Calculations on hexagonal BaCaNi4Si2 (space group P-6m2) with r2SCAN yield an ε_2 at 3 eV excluding the intraband (Drude) term of 7.1 and an ε_2 at 5 eV excluding the intraband (Drude) term of 4.7. With r2SCAN, we obtain for tetragonal EuGeRu (space group P4/nmm) a mean Bader effective charge Q_B of Eu of 1.20 e, a mean Bader effective charge Q_B of Ru of -0.64 e and a mean Bader effective charge Q_B of Ge of -0.55 e. With r2SCAN+rVV10, we obtain for orthorhombic CaTe4Y2 (space group Cmcm) an electron effective mass along the a axis of 0.24 m0, an effective mass of electrons along the crystallographic b axis of 0.87 m0 and an electron effective mass m_e* along the c direction of 1.4 m0. With r2SCAN, we obtain for hexagonal GaPtZn2 (space group P63/mmc) a lightness (L*) of 75, an a* value of 3, a CIELAB b* (+ yellow, − blue) of -5 and a CIELAB chroma C* of 5.